{"compound": "hydroxylated (-111) surface of monoclinic HfO2 with 2.3 terminal and 2.3 bridging OH groups per nm²", "system": "surface Hf atom (bonded to 6 O, and to F of the adsorbate; 1.6 Å below the adsorbate-free surface's top heavy atom; one of 2 alike) beside intact adsorbed HfF4, coverage 0.76 per nm²", "method": "HSE06 ΔSCF on r2SCAN+rVV10 geometries", "remark": "its lab check passed, but had no case like this; its calibration, in a metal, may not carry over; less sure for a transition metal in a compound", "core-level Hf 4f7/2 binding energy (from the vacuum level of the adsorbate-free surface, calibrated to one measured line) [eV]": 21.58}
{"compound": "amorphous SiO2 with 4.1 OH per nm²", "system": "Hf atom (in C8H20HfO4; bonded to 4 O, and to O of the surface) of reacted Hf(OEt)4 (split into C6H15HfO3 (on O) and C2H5O (on Si)), coverage 0.34 per nm²", "method": "r2SCAN ΔSCF on r2SCAN+rVV10 geometries", "remark": "its lab check passed, but had no case like this; one small patch, and a learned potential made the glass; the surface is metastable, as it has a lower form; its calibration, in a metal, may not carry over; other products may be lower; less sure for a transition metal in a compound", "core-level Hf 4f7/2 binding energy (from the vacuum level of the adsorbate-free surface, calibrated to one measured line) [eV]": 21.25}
{"compound": "Si(100)-(2×1) with the dangling bond of every dimer atom saturated by one H", "system": "Hf atom (in Br3Hf; bonded to 3 Br, and to Si of the surface) of the adsorbed product of the step Si-H* + HfBr4 → Si-HfBr3* + HBr, coverage 0.85 per nm²", "method": "HSE06 ΔSCF on r2SCAN+rVV10 geometries", "remark": "its lab check passed, but had no case like this; its calibration, in a metal, may not carry over; the product may have lower forms; less sure, as electrons probably drifted into a level that the hole pulls down; less sure for a transition metal in a compound", "core-level Hf 4f7/2 binding energy (from the vacuum level of the adsorbate-free surface, calibrated to one measured line) [eV]": 21.58}